| Compound | Symmetry | System | Functional | Remark | Total (electronic + ionic) dielectric constant | expt. |
|---|---|---|---|---|---|---|
| tetragonal Fr2NbSeICl4 | I4mm | - | r2SCAN | - | 7 | - |
| rhombohedral La4Ti3O12 | R-3 | +2.25% biaxial strain in the (0001) plane | r2SCAN | - | 122 | - |
| cubic SrCaRuH6 | F-43m | - | r2SCAN | - | 11 | - |
| monoclinic ordered Sc2Se1.5S0.5Te | C2 | +1% biaxial strain in the (010) plane | r2SCAN | - | 21 | - |
| rhombohedral CdTlAs3O6 | R3 | - | PBEsol | - | 10 | - |
| CsRbLiInH6 | P3m1 | -0.8% biaxial strain in the (0001) plane | r2SCAN | - | 10 | - |
| monoclinic RbAgAu2Se2 | C2/m | - | r2SCAN | - | 9 | - |
| rhombohedral BaTiO3 | R-3 | - | PBEsol | - | 17 | BaTiO3 (perovskite): static permittivity = 1700 (ceramic, 298 K, at 2200 Hz) |
| PbGe2Te3 | Cm | +2% biaxial strain in the (001) plane | r2SCAN | doubtful | 42 | - |
| rhombohedral CsNa2RhCl6 | R-3 | on the lattice of CsAg2RhCl6 | r2SCAN | - | 5 | - |
| hexagonal LiBaBi | P63/mmc | - | PBEsol | doubtful | 31 | - |
| LiZn2ScO4 | I-42m | - | PBEsol | - | 8 | - |
| tetragonal SiS2 | I-42d | +1.12% shear strain between [110] and [001] | r2SCAN | - | 7 | - |
| MgSiO3 post-perovskite | Cmcm | -1% uniaxial strain along [010] | r2SCAN+D4 | - | 13 | unstrained MgSiO3 (phase not stated): static permittivity = 6 (ceramic, at 1 MHz) |
| RbP3 | I4/mcm | - | r2SCAN+D3(BJ)-ATM | - | 7 | - |
| trigonal AgSnGaF6 | P3 | -3% biaxial strain in the (0001) plane | PBEsol | - | 18 | - |
| orthorhombic AlNbO4 | Pnc2 | - | r2SCAN+D3(BJ)-ATM | - | 22 | AlNbO4 (C2/m): static permittivity = 12 (ceramic, at microwave frequency) |
| monoclinic ordered Mg0.25Hg0.25Zn0.5Te0.5Se0.5 | C2 | - | r2SCAN | - | 12 | - |
| Bi6WO12 | R-3 | +1.5% shear strain between [1-100] and [11-20] | PBEsol | - | 58 | - |
| Ag2InBS4 | I-4 | +3% biaxial strain in the (001) plane, other dimensions held | r2SCAN | - | 11 | - |
| monoclinic ordered Cs1.5Rb0.5PdTe2 | C2 | at 2 GPa | PBEsol | doubtful | 10 | - |
| trigonal Ba2SrTiSn2O9 | P-3m1 | - | PBEsol | doubtful: two programs disagree under PBEsol | 48 | - |
| cubic AgBC4N4 | P-43m | +0.75% uniaxial strain along [111] | PBEsol | - | 3 | - |
| monoclinic Li2MgHfSe4 | P2/m | - | PBEsol | doubtful | 34 | - |